Q: What does PBEsol give for cubic SnTiO₃ (started as Pm-3m)?
A: The ΔE relative to P4mm is 75.43 meV atom⁻¹.

Task: estimate the LDA result for cubic SrTiO₃ (remark: doubtful).
Answer: ΔE relative to P4mm -0.02 meV atom⁻¹

Q: What does SCAN give for ilmenite-type MgGeO3 (R-3) (remark: doubtful: it includes the strain energy of another functional's geometry)?
A: The ΔE relative to P4mm is -319.2 meV atom⁻¹.

Q: What does PET-OMAD-S (machine-learned potential) give for AgIn (P4mm) (started as Cmm2)?
A: The ΔE relative to P4mm is 0.000 meV atom⁻¹.